* cerium-doped HfO2, antipolar orthorhombic phase (Pbca), dopant concentration 6.25% of cation sites, εxx = εyy = -3% referred to the polar phase's (001) plane, this phase's own lowest-energy orientation, one SQS realization, Hf30Ce2O64: r²SCAN+rVV10 (remark: not checked against measurements) min(apc, bpc, cpc) 4.895 Å, intermediate pseudocubic lattice parameter 5.094 Å, longest pseudocubic axis 5.286 Å
* monoclinic HfO2 in P21/c, La on Hf's site, charge 0, spin 1/2, about C1 symmetry, nucleus: Hf with 7 O at 2.02 to 2.46 Å, 2.04 Å from the atom with the most spin: DD-PBE0 on HSE06 geometries (remark: the isotropic part lacks core polarization) Hf-177 isotropic HFCC -21.7 MHz, axial part (A∥ − A_iso)/2 of the ¹⁷⁷Hf hyperfine tensor -0.94 MHz
* indium phosphide in F-43m, ordered substitutional alloy with Ga occupying 1/8 of the In sites, charge-neutral In7GaP8 cell with F-43m symmetry, sheared on the (111) plane in the [11-2] direction, remaining stresses relaxed to zero: r2SCAN meta-GGA (remark: on a k-mesh that may miss the band edges) calculated HOMO–LUMO gap under 0% shear strain (zero if the impurity introduces free carriers) 0.98 eV, calculated HOMO–LUMO gap under 1.4% shear strain (zero if the impurity introduces free carriers) 0.94 eV, calculated HOMO–LUMO gap under 3.5% shear strain (zero if the impurity introduces free carriers) 0.88 eV, calculated HOMO–LUMO gap under 7% shear strain (zero if the impurity introduces free carriers) 0.78 eV, calculated HOMO–LUMO gap under 10.5% shear strain (zero if the impurity introduces free carriers) 0.69 eV, calculated HOMO–LUMO gap under 14% shear strain (zero if the impurity introduces free carriers) 0.60 eV
* the second transition state in the aqueous cleavage of the Si-Si bond of SiH2-Si on an edge of a ten-atom cage cut from silicon and capped with H, as on a (100) face (a cluster model of silicon) by F⁻, 3 further explicit waters, etchant at 1 mol/L, direct path with no adduct; at this point: Si-O forms and H transfer: ωB97M-V/SMD//B3LYP-D4 q_IAO(central Si) 0.93 e, partial charge on the leaving silicon from intrinsic atomic orbital analysis -0.21 e, Wiberg index of the developing Si···O bond 0.37
* In-Ga-Zn oxide (amorphous, 5:1:6 metal atomic ratio), O atom (bonded to 4 Zn at 1.95 to 2.03 Å), melt-quench model no. 1, without defects: HSE06 on r²SCAN geometries (remark: such values missed their lab check; a learned potential made the glass) nuclear quadrupole coupling constant C_Q of ¹⁷O -3.92 MHz
* bare W(110) vs. amorphous Si3N4 (4.3 nm⁻² NH2, 4.3 nm⁻² NH), initial uptake of HfCl4 after the inhibitor dichlorodimethylsilane (100 Pa; a layer with a one-molecule gap in each cell wherever it stays), precursor partial pressure 10 Pa: transition-state theory on r²SCAN+rVV10 (no better than guessing on published processes) (remark: this method missed its lab check on sticking probabilities; first steps on ideal surfaces, not a film's selectivity; one patch of a glass that a learned potential made; the limits are for a further step that takes 1 s or no time; the slab has a lower form; this approach missed its lab check on selectivity; uptake on Si3N4 is rough; uptake on W(110) may be too high) lower bound on the uptake rate on W(110) relative to that on Si3N4 at 250 °C, as log10 0.0, upper end of the range of log10(rate on W(110) / rate on Si3N4) for uptake at 250 °C 1.2
* Ni5Al3 in Cmmm, Al vacancy, with the a axis shorter than b: RPBE (remark: the same calculation in r2SCAN missed its lab check on diffusion in compounds; a lower path may exist) migration energy along a 2.18 eV, activation energy for diffusion along a (formation + migration), stoichiometric crystal at 300 °C 3.51 eV
* AlCl3 adsorbed on diamond(100)-(2×1), with one H on each dimer atom, coverage 0.99 per nm², intact: r²SCAN+rVV10 (remark: not checked against measurements; counts from the monomer, though the vapour can be largely dimers) adsorption energy, defined as E(adsorbate/surface) − E(surface) − E(free adsorbate) -0.47 eV
* tetragonal zirconium silicate in I4_1/amd, F_O-H_i pair, minimum-energy configuration at every charge state: r2SCAN meta-GGA (remark: not checked against measurements) acceptor ionization energy (0/-) 5.18 eV, pressure coefficient of ε(0/-1) − EV 22 meV/GPa, d[EC − ε(0/-1)]/dP 6 meV/GPa
* α-cristobalite SiO2(101) with 4.9 single silanols per nm², etch step (*O)2Si(OH)2 + HCOOH(g) → (*O)Si(OCHO)(OH)2 + *OH (HCOOH breaking the Si-O back bond; once the site has reacted with 1 H2O), 1.63 nm² cell: r²SCAN+rVV10 (remark: not checked against measurements) E_ads of the reactant (negative if bound) -0.89 eV, energy change on forming the product from the separated reactants -0.03 eV, ΔE_rxn (separated reactants → product, best site found) -0.35 eV
* W on In's site with added H near the interface of amorphous Al2O3 on amorphous In3GaZn2O8, 2.5 Å into the amorphous In3GaZn2O8 from interface 1: r2SCAN meta-GGA (remark: one site in one model; one charge is only metastable; the glass itself may hold the carrier; includes a wider rearrangement of the stack; its depth differs with its charge; the same calculation in HSE06 missed its lab check) +4/+2 CTL referenced to the VBM of amorphous In3GaZn2O8 1.95 eV
* gas-to-solid reaction forming one TiSi(s) from TiCl4(g) and 3 SiH3N(CH3)2(g), with 3 HN(CH3)2(g), 2 SiCl2(g) and 3 H2(g) as by-products: RPBE//rev-vdW-DF2 (remark: this method missed its lab check, putting depositions too far uphill) ΔE_elec of reaction 3.20 eV, Gibbs reaction energy at 200 °C, all gases at 1 bar each 0.79 eV, Gibbs reaction energy at 300 °C, all gases at 1 bar each 0.29 eV, Gibbs reaction energy at 400 °C, all gases at 1 bar each -0.21 eV